Simulation summary

cubic PbLi3 in Fm-3m, neutral missing lead atom (V(Pb)), Pb-rich case, periodic cell with 32 atoms by PBEsol => formation energy E_f 1.4 eV
monoclinic Ga3InAs3Sb in Cm, (0 1 0) surface plane, film thickness 4.2 Å by PBEsol => ionization potential (IP) 5.1 eV
tetragonal Fe5B2Si in I4/mcm, manganese incorporated on the iron sublattice (Mn(Fe)) (4-fold site), 10% Mn-doped by LDA => average DOS within approximately ±0.4 eV of the Fermi level 1.109 states/eV per atom, spin polarization near the Fermi level -18.58 %, net spin magnetic moment per cell 10.42 μB, largest on-site spin moment 1.349 μB
CdF2, neutral missing cadmium atom (V(Cd)) in a sheet, 36-atom supercell by LAK => computed max. energy gap near EF 4.518 eV, computed HOMO-LUMO gap 0.000 eV